1. low-density amorphous structure of InGaZnO4 at 5.24 grams per cubic centimetre, O atom (bonded to 2 In and 1 Zn; 3.99 Å from the defect) at interstitial H (charge +1; as a hydroxyl; nearest metals Ga at 2.3 Å, Zn at 2.6 Å, Zn at 2.8 Å, Ga at 3.3 Å and In at 3.5 Å): DFT (r2SCAN) (remark: such values missed their lab check; a learned potential made the glass) ¹⁷O NMR quadrupolar coupling parameter C_Q 5.07 MHz, EFG tensor asymmetry 0.45